Simulation summary

Within harmonic transition-state theory on optB88-vdW//rev-vdW-DF2, the reaction Si2Cl6* → SiCl2SiCl3* + Cl* on Co/Si-terminated CoSi(100) precovered with 2.6 CH2CHCH2 per nm² (1.17 nm² cell) (remark: the same calculation in rev-vdW-DF2 missed its lab check on clean surfaces' barriers; may be too fast, as any rise to the separated fragments isn't counted) is found to have a log10 γ (reaction probability per gas-phase collision with the surface, no blocking by the layer, 300 °C) of 0.0.

Within r2SCAN, an In atom (bonded to 5 O; 3.88 Å from the defect) at an O vacancy (charge 0; the missing O was bonded to 3 In; nearest metals In at 1.5 Å, In at 1.9 Å, In at 2.7 Å, In at 2.8 Å and Zn at 2.9 Å) in amorphous In-Zn oxide (In:Zn = 5:1) (remark: not checked against measurements; a learned potential made the glass; with the core hole its sign may differ) is found to have an In 1s XPS binding energy shift (initial-state approximation) referenced to the mean of all In sites in the defect-free film of 0.01 eV and an initial-state chemical shift of the In 1s XPS binding energy from the same atom's defect-free value of 0.31 eV.

An O atom (neighbours In at 2.04 Å (which has 6 O), In at 2.08 Å (6 O), In at 2.19 Å (6 O)) in amorphous indium gallium zinc oxide with an atomic ratio of In:Ga:Zn = 3:1:2 (quenched, defect-free, sample ID 7, 1 eV broadening applied, energy calibrant: measured ZnO peak) was studied in r2SCAN with half a core hole (remark: such values missed their lab check; a learned potential made the glass), where its O K-edge onset energy (σ = 0.25 Mb) equals 531.31 eV, its absorption-weighted mean photon energy ⟨E⟩ at the O K edge from 528 to 548 eV equals 538.35 eV, its E$_{peak}$ (O K-edge XAS, peak 1 of 2) equals 533.7 eV and its photon energy of O K-edge absorption peak 2 of 2 equals 537.3 eV.

Within DD-PBE0 on HSE06 geometries, a nearest-neighbor $\mathrm{Sc_{Zr}}$–$\mathrm{Y_{Zr}}$ pair in m-ZrO$_2$ (charge -1, spin 1/2, about C1 symmetry, nucleus: O with 3 Zr at 2.06 to 2.18 Å, 2.68 Å from the atom with the most spin) (remark: this charge is never the stable one) is found to have a ¹⁷O isotropic hyperfine coupling constant of -9.28 MHz, an anisotropic ¹⁷O hyperfine coupling constant b (A∥ = a + 2b) of -10.3 MHz, a ¹⁷O nuclear quadrupole coupling e²Qq/h of 0.89 MHz and a Voronoi atomic spin population ρ of 0.060 electrons.

Within r2SCAN+rVV10, the ligand transfer F* + AlCl3 → Cl* + AlFCl2, which hands Cl to a top Hf atom (originally bonded to 5 F and 1 O) on amorphous HfO$_2$ with 6.7 F/nm² (surface area of 1.19 nm² per cell) (remark: one patch of a glass that a learned potential made; the surface is metastable, as it has a lower form) is found to have a ΔZPE_ads (before reaction) of 0.05 eV and a zero-point energy correction to the reaction energy, from separated reactants to separated products of 0.00 eV.

Within r2SCAN, B diffusion along the [1$\bar{1}$00] symmetric tilt boundary with a (11$\bar{2}$3) boundary plane in hcp Ru (remark: this method missed its lab check) is found to have an energy of the segregated solute minus that at its most stable site in bulk Ru of -2.09 eV.

Within r2SCAN, wurtzite GaN with Mg on 6.25% of the cation sites and W on 2.08% of the cation sites (stress-free, one quasi-random Ga44Mg3WN48 cell, uniform polarization reversal through the layered hexagonal structure) (remark: the same calculation in r2SCAN+rVV10 missed its lab check; real films switch at far lower fields) is found to have an intrinsic coercive field from the maximum slope of the switching path, forward of 36.0 MV/cm and an intrinsic coercive field for backward switching, from the steepest slope of the energy path of 36.7 MV/cm.

Vacancy-assisted Sc migration in Nb-Al compound NbAl$_3$ [I4/mmm, #139] (on the Al sublattice, in a pair with one Al vacancy) was studied in r2SCAN (remark: not checked against measurements; activation energies built on it missed their lab check), where its migration barrier within the (001) plane equals 1.36 eV, its upper bound on the 3D migration barrier equals 1.82 eV and its E$_{saddle}$,max (solute hops) − E$_{min}$ (solute–vacancy pair) equals 0.34 eV.

The bound Ar–vacancy pair, with the vacancy on the Si site, in titanium silicide (TiSi) [Pnma, #62] was studied in r2SCAN+rVV10 on rescaled r2SCAN geometries (remark: not checked against measurements; the small cell strains the interstitial, raising its energy), where its log10 of the vacancy concentration per host atom required to trap 50% of the Ar at 100 °C equals -82.2, its log10 of the vacancy concentration per host atom required to trap 50% of the Ar at 400 °C equals -45.9 and its log10 of the vacancy concentration per host atom required to trap 50% of the Ar at 800 °C equals -29.0.

the reaction WO(C6H6)* → W(C6H6)* + O* on W(110) was studied in r2SCAN+rVV10//rev-vdW-DF2 (remark: the same calculation in rev-vdW-DF2 missed its lab check; an adsorbate's ring lies on the surface, and has nearly left its metal; the barrier may be far too high, as the path may not begin at the reactant's lowest pose), where its forward barrier E$_a$,fwd, referenced to the adsorbed reactant equals 1.09 eV.

A Zr atom (bonded to 6 O at 1.99 to 2.61 Å and 1 Cl at 3.13 Å; bonded to the added Cl; 1.5 Å into the orthorhombic Hf0.5Zr0.5O2 from the interface) at an O vacancy with added Cl (charge +3; 0.5 Å into the amorphous SiO2 from the interface) in a stack of layer of (100)-oriented o-Hf$_{0.5}$Zr$_{0.5}$O$_2$ with an amorphous SiO$_2$ underlayer was studied in r2SCAN ΔSCF on HSE06 geometries (remark: atoms' shifts narrowly missed their lab check; one small model of the interface; the alloy is an ordered stand-in), where its Zr 3d BE shift with respect to the mean line of pristine o-Hf$_{0.5}$Zr$_{0.5}$O$_2$ equals 0.97 eV.

Within r2SCAN+rVV10, a neutral Bi atom on Si's site in Si(001)-(2×1):H at −3.0% in-plane strain (in-plane supercell area of 2.22 nm²) (remark: this method missed its lab check; a state is metallic, and so sensitive to the k-mesh) is found to have a segregation energy from the ninth atomic layer to the top atomic layer, with that site's H gone to the gas as ½ H2 (negative if favourable) of -1.85 eV.

The etch step (*Ge)SiH2(OH) + H(g) → *Ge• + SiH3(OH)(g) (H• breaking the last Si-Ge back bond, from the Si side) on Ge(111), with one H on each top Ge atom (1.25 nm² cell) was studied in HSE06-D3(BJ)//r2SCAN+rVV10 with a ωB97M-V cluster correction (remark: not checked against measurements), where its adsorption energy before reaction (negative if bound) equals 0.07 eV, its ΔE$_{rxn}$ (separated reactants → separated products) equals -1.11 eV, its energy change from the separated reactants to the products as adsorbed, desorption not included equals -1.41 eV and its desorption energy of the gaseous reaction product equals 0.29 eV.

Within rev-vdW-DF2, the band of the symmetric Si-N stretch of NH bonded to two Si (mixed with the antisymmetric Si-O stretch of O bonded to C and Si; the lower in wavenumber of 2 such; one mode per cell) at the reacting site after the step N-H* + Si(nPr)(OMe)3 → N-Si(nPr)(OMe)2* + MeOH on β-Si$_3$N$_4$(0001) surface terminated with 6.0 NH$_2$ and 6.0 NH per nm² (in-plane cell area of 1.5 nm²) (remark: the product may have lower forms) is found to have a d$_{avg}$ of the bonds involved in the stretching mode of 1.736 Å.

Within r2SCAN+rVV10, a near-interface Si dangling bond backbonded to 2 Si + 1 O, SiO$_2$ on Si(001), model 3 (0.7 Å into the Si from interface 2, total charge 0, reaction: Si• + H2O → Si-OH + H) (remark: one path at one site in one model; the bonds that change differ from those named; the released atom ends up bonded, not free; only one step of a longer route, starting from an intermediate; not checked against measurements) is found to have a transition-state energy relative to the isolated neutral dangling bond and gas-phase H$_2$O of 0.57 eV.

Within HSE06, a •In≡As2O dangling bond with an added H, near the Al$_2$O$_3$/InAs(001) interface with In termination (in InAs, 0.5 Å from the lower cation-terminated InAs(001)/Al$_2$O$_3$ interface (no. 2)) (remark: one site in one model; shallow levels aren't counted; a lower structure may be missing) is found to have a thermodynamically stable charge state for all Fermi levels in the InAs gap of 0.00 e.

An ordered monolayer of the carboxylic acid C11H5F17O2 (R-COOH → RCOO* + H*, R = 1H,1H,2H,2H-perfluorodecyl, H* on a surface anion) on bare α-Al2O3(1-102) (2.05 molecules per nm², 1 per cell) was studied in rev-vdW-DF2, where its number of gauche defects in the chains equals 1 per cell, its avg. no. of bonds to substrate equals 2 per molecule and its mean molecule–substrate oxygen–aluminum bond distance equals 1.92 Å.

Within r2SCAN+rVV10, an isolated Ge adatom on the bare TaC(100) surface is found to have an adatom–C bond length (shortest) at the most stable site of 1.98 Å, an adsorption height at the most stable site, measured from the clean surface's topmost atom of 1.82 Å, a Bader charge in the most favourable adsorption site of -0.10 e and an abs(m$_s$) of the adatom from Hirshfeld partitioning, lowest-energy adsorption site of 0.00 μ_B.

SiI2 adsorbed on Si-terminated Mo3Si(110) precovered with 11.8 Si per nm² (1.35 nm² cell) was studied in rev-vdW-DF2 (remark: the surface itself rearranges; an adsorbed state may be short-lived), where its nearest-neighbor distance from adsorbate Si to surface Si equals 2.38 Å and its max. I-Si bond length (adsorbate) equals 2.51 Å.

Within transition-state theory on HSE06-D3(BJ)//r2SCAN+rVV10, the reaction GeCl4(g) → GeCl3* + Cl* (dissociative adsorption) at neighbouring atoms of two dimers in one row (bare Si and bare Si) on Si(001)-(2×1):H surface, apart from the reacting sites (A = 2.36 nm² per surface cell) (remark: r2SCAN+rVV10 missed its lab check on barriers; a lower path may exist) is found to have a log10(rate/s⁻¹) per free site from the gas at 1 Torr, 400 °C of 3.7, a log10(rate/s⁻¹) per free site from the gas at 1 Torr, 600 °C of 3.3, a log10(rate/s⁻¹) per free site from the gas at 1 Torr, 800 °C of 3.1, a log10(rate/s⁻¹) per free site from the gas at 1 Torr, 1000 °C of 3.0, a log10 of the rate constant in s⁻¹ from the adsorbed state at 400 °C of 11.0 and a log10 of the rate constant in s⁻¹ from the adsorbed state at 600 °C of 11.3.

the product complex of the gas-phase ligand exchange Hf(N(CH3)2)3Cp + AlH3 → HfH(N(CH3)2)2Cp + AlH2(N(CH3)2) (spin multiplicity 1) was studied in r2SCAN-D4//ωB97X-D3(BJ) (remark: not checked against measurements), where its H − H(separated reactants) at 298 K equals -164.8 kJ/mol.

Within ωB97M-V/C-PCM//B3LYP-D4 with no outer waters, the aqueous equilibrium [Au(C3H4N2)(OH)] + C3H3N2⁻ ⇌ [Au(C3H3N2)2]⁻ + H2O (ligand, in any protonation state: imidazole) (remark: the same calculation in ωB97M-V/SMD missed its lab check) is found to have a decadic logarithm of the complexation constant at 25 °C of 12.2.

Within HSE06 (partly with r2SCAN force constants) + T-matrix and Boltzmann transport, $\mathrm{Fe_{Si}}$ in zinc-blende Ge$_{0.5}$Si$_{0.5}$ [F$\bar{4}$3m, #216] (ordered model, q = -2, spin moment 4 μ$_B$, without phonon-carrier scattering) (remark: the same calculation in r2SCAN missed its lab check on dopants that give free carriers; leaves out scattering by the defect's spin or reorientation; the real, disordered material conducts heat much less well) is found to have a κ$_{ph}$ (T = 300 K, n$_{def}$ = 1 × 10¹⁷ cm⁻³) of 132 W/(m·K), a lattice thermal conductivity (LTC) with 1 × 10^18 defects/cm^3 at T = 300 K of 124 W/(m·K), a lattice thermal conductivity (LTC) with 1 × 10^19 defects/cm^3 at T = 300 K of 93.3 W/(m·K), a lattice thermal conductivity at 300 K for a defect concentration of 1 × 10²⁰ cm⁻³ of 46.1 W/(m·K) and a lattice thermal conductivity at 300 K for a defect concentration of 1 × 10²¹ cm⁻³ of 16.5 W/(m·K).

Within ωB97X-D3(BJ), the reactant-complex minimum on the gas-phase potential energy surface for the protolysis HfCl$_4$ + HN(CH$_3$)$_2$ → Hf(N(CH$_3$)$_2$)Cl$_3$ + HCl (spin multiplicity 1) is found to have a S − ΣS(free reactants) at 298 K, 1 bar of -161.9 J/(mol K) and a Hirshfeld charge of the first reactant fragment of -0.23 e.

Ru on Al's site in ScAl [Pm-3m] was studied in RPBE on r2SCAN geometries (remark: not checked against measurements), where its dissolution energy of Ru with elemental bulk Ru and Al as reference states equals -0.66 eV.

Within r2SCAN+rVV10, the band of the Si-O stretch of O bonded to Hf and Si (mixed with the Hf-O stretch of O bonded to Hf and Si; one mode per cell) at the reacting site before the step O-HfBr3* + H2S → O-HfBr2(SH)* + HBr (earlier: HfBr4 binds at O-H and loses Br as HBr) on α-cristobalite SiO2(101) with 4.9 single silanols per nm² (1.6 nm² cell) (remark: not checked against measurements) is found to have an infrared band strength per cell for out-of-plane polarisation of 360 km/mol.

a P4mm PbTiO$_3$(001) ferroelectric capacitor with SrO-terminated SrRuO$_3$(001) top and bottom electrodes in short circuit (17 cation planes thick, ending in TiO2, cubic perovskite SrRuO3 strained to fit the film, abrupt single-domain model, with Nb in place of all the outermost cations at its top interface, polarized away from the top interface, reached by spontaneous reversal from the opposite polarity, planes counted from the interface that the polarization points away from) was studied in r2SCAN+rVV10 (remark: not checked against measurements), where its LDOS at E$_F$ (cation plane 13) equals 0.34 per eV per cation, its LDOS at E$_F$ (cation plane 14) equals 0.0048 per eV per cation, its LDOS at E$_F$ (cation plane 15) equals 0.51 per eV per cation, its LDOS at E$_F$ (cation plane 16) equals 0.0062 per eV per cation and its LDOS at E$_F$ (cation plane 17) equals 0.42 per eV per cation.

An O atom (bonded to 3 Ga at 1.86 to 1.94 Å) (the higher in coupling of 2 such) in amorphous indium gallium oxide with an atomic In:Ga ratio of 1:5 (melt-quench model no. 7, without defects) was studied in r2SCAN with semicore states (remark: such values missed their lab check; a learned potential made the glass), where its ¹⁷O QCC (C_Q) equals 5.33 MHz.

An O atom (of a hydroxyl; neighbours Ga at 1.86 Å (which has 4 O), Ga at 2.04 Å (5 O); H at 1.007 Å; 1.01 Å from the defect) at interstitial H (charge +1; as a hydroxyl; nearest metals Ga at 2.3 Å, Ga at 2.5 Å, Zn at 2.6 Å, Ga at 2.6 Å and Zn at 3.1 Å) in amorphous Ga-Zn oxide (Ga:Zn = 5:1) was studied in HSE06 ΔSCF on r2SCAN geometries (remark: a learned potential made the glass; without the cell's charged background, about 0.2 eV higher per unit of positive charge), where its O 1s XPS binding energy shift vs. the mean over O atoms in the defect-free film equals 0.93 eV.

an O vacancy close to an interface in the HfO$_2$:Al/SiO$_2$/Si(001) stack (0.8 Å into the amorphous SiO2 from interface 2, the first interface of SiO2 with HfO2, total charge +1, reaction: among the atoms of Si-H-Si, a step that breaks Si-H, O-Si and Hf-O and forms Si-Si, O-Hf, O-Hf, O-H, O-Hf and O-Al) was studied in r2SCAN + harmonic transition-state theory (remark: one path at one site in one model; a more direct path may be much lower; the start differs between HSE06 and r2SCAN; only H's modes are counted; no tunnelling; not checked against measurements), where its H/D KIE for the forward step at 125 °C equals 2.0 and its H/D KIE for the forward step at 400 °C equals 1.7.

Within PBEsol ΔSCF on r2SCAN+rVV10 geometries, an O atom (bonded to H and C, and to Zn of the surface; donating an H bond to S) of intact adsorbed EtOH on bare zinc-blende ZnS(110) (adsorbate coverage of 0.82 per nm²) (remark: not checked against measurements) is found to have an O 1s binding energy shift referenced to O bonded to H and C in gaseous ethanol of -0.19 eV.

interstitial Ni in amorphous MgSiO$_3$ (ε$_F$ = E$_g$/2, referenced to the VBM) was studied in r2SCAN (remark: not checked against measurements; a learned potential made the glass), where its q of the most stable charge state equals 1 e.